First-principles data

- a-InGaZnO4 (cooling rate 270 K/ps), O atom (neighbours Ga at 1.79 Å (which has 4 O), Ga at 1.82 Å (4 O), In at 2.55 Å (4 O); 2.3 Å from the defect) at an O vacancy (charge 0; the missing O was bonded to 2 In and 1 Ga; nearest metals In at 1.0 Å, In at 2.2 Å, Ga at 2.9 Å, Ga at 3.4 Å and Zn at 3.7 Å): r2SCAN with half a core hole (remark: such values missed their lab check; a learned potential made the glass; the structure isn't a minimum in HSE06) defect-induced shift of the same atom's O K-edge onset -0.86 eV, defect-induced shift of the same atom's O K-edge absorption centroid -0.27 eV